We ran GFN1-xTB (tight binding) on orthorhombic Ti3GeO8 (space group Cmmm) and found that its average volume per atom is 9.3 Å³ per atom.
We ran DFT-r2SCAN on monoclinic AlGaCu2O4 (space group P2/m) and found that its calculated minimum direct band gap is 1.803 eV.
When trigonal Ga2PAs (space group P3m1) is calculated with GFN1-xTB (tight binding), the average volume per atom is 23.2 Å³ per atom.
When rhombohedral Ni3SO6 (space group R3) is calculated with DFT-PBEsol, the hole effective mass (harmonic mean over directions) is 2.363 m₀ and the highest spin magnetic moment among all atomic sites is 1.394 Bohr magnetons.
We ran DFT-HSE06 on a 2D sheet of ZrSn2S6 (on the lattice of Sn2GeS6) and found that its EA is 5.52 eV.
We ran DFT-PBEsol on monoclinic Al2Ga4P5As (space group Cm) (+2% biaxial strain in the (001) plane, other dimensions held) and found that its hole effective mass (harmonic mean over directions) is 0.267 m₀, its E_strain is 9.231 meV per atom and its average in-plane stress (σxx + σyy)/2 (tensile > 0) is 3.571 GPa.
When rhombohedral PbSiAs2 (space group R3m) (on the lattice of PbSiSb2) is calculated with revTPSS, the density of states within about 0.2 eV of the Fermi energy is 0.539 states/eV per atom and the ⟨vF⟩ is 6.258 10⁵ m/s.
We ran PBE+D3(BJ) on InCuO (space group C2/c) (at 8 GPa) (remark: doubtful: it relaxed to a cell whose proportions differ from the given one's by over 8%) and found that its average volume per atom is 15.6 Å³ per atom.
When Li8HfO6 (space group R-3) (+3% biaxial strain in the (0001) plane) is calculated with DFT-PBEsol, the a is 5.597 Å, the cell parameter along the c axis is 15.06 Å, the density ρ is 4.025 g/cm^3, the avg. NN distance rNN is 1.963 Å, the shortest Li nearest-neighbour distance is 1.922 Å and the longest Li–X distance (X = first-shell neighbor) is 2.641 Å.
When monoclinic InSc4N5 (space group C2/m) is calculated with DFT-PBE (remark: doubtful: it includes the strain energy of another functional's geometry), the formation enthalpy is -1.43 eV per atom.
We ran HSE06+D3(BJ) on monoclinic Sn3GeSe8 (space group C2/m) (remark: doubtful: the k-points may have missed a band edge, or a crossing of bands) and found that its calculated band-gap energy is 0.85 eV.
When tetragonal GeBi2Se2Te2 (space group I-4m2) is calculated with PET-OMAD-S (machine-learned potential), the formation enthalpy is -0.11 eV per atom.